## ScLuO₂Br₂ in No. 99, biaxially strained by -1.2% in the (001) plane
PBE+D3(BJ) results
lattice constant a: 3.625 Å
lattice constant c: 8.361 Å
density: 6.224 g/cm³
mean distance to the nearest neighbour: 2.416 Å
shortest distance from Sc to its first shell of neighbours: 2.083 Å
longest distance from Sc to its first shell of neighbours: 2.083 Å

## ordered ZnS₀.₅Te₀.₅ in No. 115, biaxially strained by -2.25% in the (110) plane
GGA-PBE results
lattice constant a: 4.126 Å
lattice constant c: 5.667 Å
density: 5.004 g/cm³
mean distance to the nearest neighbour: 2.456 Å
shortest distance from Zn to its first shell of neighbours: 2.405 Å
longest distance from Zn to its first shell of neighbours: 2.609 Å

## MoGeSi in No. 107
GGA-PBEsol results
lattice constant a: 3.245 Å
lattice constant c: 8.010 Å
density: 7.742 g/cm³
mean distance to the nearest neighbour: 2.618 Å
shortest distance from Mo to its first shell of neighbours: 2.622 Å
longest distance from Mo to its first shell of neighbours: 2.737 Å

## wurtzite AlN in P63mc, +2% biaxial strain in the (0001) plane
r2SCAN meta-GGA results
lattice constant a: 3.169 Å
lattice constant c: 4.921 Å
density: 3.181 g/cm³
mean distance to the nearest neighbour: 1.905 Å
shortest distance from N to its first shell of neighbours: 1.905 Å
longest distance from N to its first shell of neighbours: 1.912 Å
measured: unstrained AlN (P63mc): density = 3.23 g/cm³ (typical polycrystalline ceramic); unstrained AlN (wurtzite, P63mc): a = 3.112 Å (300 K)

## Cd₂MgSeTe₂ in No. 8, [010] axis strained uniaxially by +1.5%
GGA-PBEsol results
lattice constant a: 14.81 Å
lattice constant b: 4.554 Å
lattice constant c: 6.241 Å
density: 5.072 g/cm³
mean distance to the nearest neighbour: 2.672 Å
shortest distance from Mg to its first shell of neighbours: 2.563 Å

## C15 ZrFe2 in Fd-3m
GGA-PBEsol results
lattice constant a: 6.935 Å
density: 8.082 g/cm³
mean distance to the nearest neighbour: 2.593 Å
measured: a = 7.056 Å (MgCu2 type), density = 7.7 g/cm³

## AlNb₆Sb in No. 200
GGA-PBEsol results
lattice constant a: 5.191 Å
density: 8.381 g/cm³
mean distance to the nearest neighbour: 2.635 Å

## CdCa₃F₈ in No. 221
GGA-PBE results
lattice constant a: 5.511 Å
density: 3.815 g/cm³
mean distance to the nearest neighbour: 2.386 Å